{"formula": "Ge(110) surface with each topmost Ge atom bonded to one H atom", "case": "etch step (*Ge)(*GeH)2GeH + H2O(g) + H2O(g) → (*Ge)(*GeH)GeH(OH) + *GeH2 + H2O(g) (H2O breaking the Ge-Ge chain bond, with a second H2O as the proton's relay), 1.36 nm² supercell", "xc": "transition-state theory on rev-vdW-DF2//r²SCAN+rVV10", "remark": "r2SCAN+rVV10 missed its lab check on barriers", "log10 of the forward rate constant (s⁻¹) at 25 °C, starting from the adsorbed reactant": -21.1, "log10 of the forward rate constant (s⁻¹) at 250 °C, starting from the adsorbed reactant": -8.5, "log10 of the forward rate constant (s⁻¹) at 600 °C, starting from the adsorbed reactant": -1.9}
{"formula": "dimer-reconstructed Si(100)-(2×1) surface with each dimer atom capped by one H", "case": "etch step (*Si)SiF3 + HF(g) + H2O(g) → *SiH + H2O(g) + SiF4(g) (HF breaking the last Si-Si back bond, with H2O as the proton's relay; once the site has reacted with 2 HF), surface unit cell of 1.18 nm²", "xc": "transition-state theory on ωB97M-V//r²SCAN+rVV10", "remark": "r2SCAN+rVV10 missed its lab check on barriers", "base-10 logarithm of the forward rate constant in s⁻¹ at 25 °C, with the adsorbed state as the initial state": -15.8, "base-10 logarithm of the forward rate constant in s⁻¹ at 250 °C, with the adsorbed state as the initial state": -4.6, "base-10 logarithm of the forward rate constant in s⁻¹ at 600 °C, with the adsorbed state as the initial state": 1.2}
{"formula": "(101) face of low cristobalite (SiO2) bearing 4.9 F atoms per nm²", "case": "etch step (*O)3SiF + HF(g) + H2O(g) → (*O)2SiF2 + *OH + H2O(g) (HF breaking the Si-O back bond, with H2O as the proton's relay), 1.63 nm² supercell", "xc": "transition-state theory on RPBE//r²SCAN+rVV10", "remark": "r2SCAN+rVV10 missed its lab check on barriers; a lower path may exist", "log10 of the forward rate constant (s⁻¹) at 25 °C, starting from the adsorbed reactant": -9.0}
{"formula": "otherwise hydrogen-covered (000-1) face of 4H-SiC with bilayer steps", "case": "reaction SiH3* + H* → SiH2* + H2(g) (elimination from an adsorbed fragment; the group's H leaves with the other site's H, and its Si atom bonds to that site) at an atom of a step's edge and a top atom bonded to it (Si-SiH3 and C-H), surface cell area 2.62 nm²", "xc": "transition-state theory on HSE06-D3(BJ)//r²SCAN+rVV10", "remark": "not checked against measurements", "log₁₀ of the first-order rate constant for barrier crossing at 1100 °C, in s⁻¹": -0.7, "log₁₀ of the first-order rate constant for barrier crossing at 1350 °C, in s⁻¹": 1.4, "log₁₀ of the first-order rate constant for barrier crossing at 1600 °C, in s⁻¹": 3.0}